Crystal  Space group  Case  Functional  Remark  Result
CaMg5As4  P-3m1  Al substituting for Mg (site 1 of 3), 1 in 35  GGA-PBEsol  doubtful: the k-mesh, or the interpolation on it, may be too coarse  net magnetic moment of the simulation cell (spin only) 0.500 μB; largest single-site spin moment (m_max) 0.129 μB
Cl10K4ORu2  I4/mmm  potassium-site calcium (CaK) (12-fold site), with 25% calcium  EV93  -  net magnetic moment of the simulation cell (spin only) 1 μB; largest single-site spin moment (m_max) 0.342 μB
GeO  -  germanium-site aluminum (AlGe) in a sheet, with 12.5% aluminum  r²SCAN  -  net magnetic moment of the simulation cell (spin only) 1 μB; largest single-site spin moment (m_max) 0.096 μB
O3SrTc  C2/m  technetium-site bismuth (BiTc), 1/6 substitution  r2SCAN+D3(BJ)  -  net magnetic moment of the simulation cell (spin only) 0.000 μB; largest single-site spin moment (m_max) 0.222 μB
CrF6LiSr  P312  neutral hydrogen interstitial (H_i), 27-atom host supercell  r²SCAN  -  net magnetic moment of the simulation cell (spin only) 10 μB
Ba2BrF2I  P4mm  neutral hydrogen interstitial (H_i), 24-atom host supercell  GGA-PBEsol  -  net magnetic moment of the simulation cell (spin only) 1 μB
Mg5MnS6  C2/m  manganese-site iron (FeMn), 1/4 substitution  r²SCAN  -  net magnetic moment of the simulation cell (spin only) 19 μB; largest single-site spin moment (m_max) 4.500 μB
chalcopyrite AgAlSe2  -  aluminum-site lead (PbAl), 1/10 substitution  r²SCAN  -  net magnetic moment of the simulation cell (spin only) 1 μB; largest single-site spin moment (m_max) 0.123 μB
ordered In0.6Ga0.4As0.8Sb0.2  R3m  gallium-site mercury (HgGa) (site 2 of 2), 1/8 substitution  HSE  doubtful  net magnetic moment of the simulation cell (spin only) 0.000 μB; largest single-site spin moment (m_max) 0.000 μB
Al2Co2Cu  R-3m  cobalt-site gallium (GaCo), 1/14 substitution  r2SCAN+rVV10  doubtful  net magnetic moment of the simulation cell (spin only) 19.61 μB
Cs2As3  Fmmm  Si substituting for As (site 2 of 2), 1 in 18  r²SCAN  -  net magnetic moment of the simulation cell (spin only) 1 μB; largest single-site spin moment (m_max) 0.175 μB
Cl3GeK  P21/m  germanium-site gallium (GaGe), 1/6 substitution  DFT-LDA  -  net magnetic moment of the simulation cell (spin only) 1 μB; largest single-site spin moment (m_max) 0.636 μB
ordered Ga0.6Al0.4P0.4As0.6  Cm  neutral arsenic vacancy (VAs) (next to 3 Al and 1 Ga), 30-atom host supercell  MS-PBEl  -  net magnetic moment of the simulation cell (spin only) 1 μB; largest single-site spin moment (m_max) 0.141 μB
ordered Cd0.6Zn0.4S0.8Te0.2  C2  cadmium-site silver (AgCd) (site 1 of 3), 1/9 substitution  GGA-PBEsol  doubtful  net magnetic moment of the simulation cell (spin only) 0.499 μB; largest single-site spin moment (m_max) 0.091 μB
FeSi-type RuSi  -  ruthenium-site vanadium, 1/16 substitution  r2SCAN+rVV10  -  net magnetic moment of the simulation cell (spin only) 2.997 μB; largest single-site spin moment (m_max) 1.743 μB
ordered CsCaP0.5As0.5  P4mm  neutral cesium vacancy (VCs) (next to 2 As, 4 Ca, 4 Cs and 4 P), 48-atom host supercell  r²SCAN  -  net magnetic moment of the simulation cell (spin only) 1 μB; largest single-site spin moment (m_max) 0.061 μB